Simulation summary

RPA@r2SCAN run on ordered NbSe₀.₅S₀.₅ (Pmm2), 1/1 superlattice finished: formation energy = -0.9 eV per atom
LAK run on Hf₂CoNi (Amm2) (remark: doubtful: it includes the strain energy of another functional's geometry) finished: formation energy = -0.2 eV per atom
GGA-PBEsol run on Cr3Si (Pm-3n) finished: formation energy = -0.4 eV per atom [observed: formation enthalpy -0.365 eV/atom (cubic)]
LDA run on VTe2 (P-3m1) (remark: doubtful) finished: formation energy = -0.3 eV per atom
GGA-PBEsol run on Co₄CuAg (P4/mmm), 1/1 superlattice finished: formation energy = 0.2 eV per atom
LDA run on Ti4CO2N (P4/mmm), 1 + 1 superlattice (remark: doubtful: it includes the strain energy of another functional's geometry) finished: formation energy = -2.2 eV per atom
rMS-RPBEl run on KTiO₃ (C2/m) (remark: doubtful: it includes the strain energy of another functional's geometry) finished: formation energy = -2.1 eV per atom
SCAN run on β′-NbRu (remark: doubtful: it includes the strain energy of another functional's geometry) finished: formation energy = -0.3 eV per atom